Computed values

At the r²SCAN level, AsMnPt (space group P4<sub>2</sub>/mmc) shows a net moment of 1.55 μB/atom.
At the WC level, KYNb2O6 (space group P4/mmm) (remark: doubtful: it includes the strain energy of another functional's geometry) shows an energy of formation of -2.79 eV/atom.